Computed values

Calculations on NaAsS2 in #15 with PBEsol yield a CBM effective mass of 0.35 mₑ.
Calculations on YbNi2Si2 in #139 with PBEsol (remark: doubtful: two programs disagree under PBEsol) yield a density of states within about 0.2 eV of the Fermi energy of 1.384 states/eV per atom.